1. beta-silicon nitride in P63/m, hexagonal, gold in an interstitial position (Au(i)), charge 0, spin 1/2, about C3h symmetry, nucleus: N with 3 Si at 1.73 to 1.74 Å, 5.42 Å from the atom with the most spin, mean of 6 alike: DFT-HSE06 ¹⁴N HFC principal value A_ii (lowest in magnitude) 0.73 MHz, ¹⁴N HFC principal value A_ii (second largest in magnitude) 0.75 MHz, principal ¹⁴N hyperfine coupling constant of largest magnitude 1.12 MHz, part of the ¹⁴N hyperfine constant a_iso due to core-electron spin polarization -0.07 MHz
2. sinoite (disilicon dinitride oxide), vacancy–fluorine defect pair (V(N)–F(O)), charge +1, spin 1/2, about C1 symmetry, nucleus: N with 3 Si at 1.70 to 1.71 Å, 1.7 Å from the atom with the most spin: DFT-HSE06 (remark: this charge is never the stable one) ¹⁴N HFC principal value A_ii (lowest in magnitude) 15.8 MHz, ¹⁴N HFC principal value A_ii (second largest in magnitude) 16.2 MHz, principal ¹⁴N hyperfine coupling constant of largest magnitude 22.6 MHz, part of the ¹⁴N hyperfine constant a_iso due to core-electron spin polarization -1.63 MHz
3. wurtzite GaN in P63mc, interstitial Fe, charge +3, spin 5/2, about C3v symmetry, nucleus: N with 4 Ga at 1.96 to 2.02 Å, 2.53 Å from the atom with the most spin, mean of 3 alike: DFT-HSE06 ¹⁴N HFC principal value A_ii (lowest in magnitude) 1.58 MHz, ¹⁴N HFC principal value A_ii (second largest in magnitude) 1.62 MHz, principal ¹⁴N hyperfine coupling constant of largest magnitude 4.72 MHz, part of the ¹⁴N hyperfine constant a_iso due to core-electron spin polarization -0.80 MHz
4. wurtzite aluminum nitride, phosphorus replacing nitrogen (P(N)), charge +1, spin 1/2, about C3v symmetry, nucleus: N with 4 Al at 1.85 to 1.91 Å, 3.11 Å from the atom with the most spin, mean of 3 alike: DFT-HSE06 ¹⁴N HFC principal value A_ii (lowest in magnitude) 3.15 MHz, ¹⁴N HFC principal value A_ii (second largest in magnitude) 3.20 MHz, principal ¹⁴N hyperfine coupling constant of largest magnitude 13.9 MHz, part of the ¹⁴N hyperfine constant a_iso due to core-electron spin polarization -3.45 MHz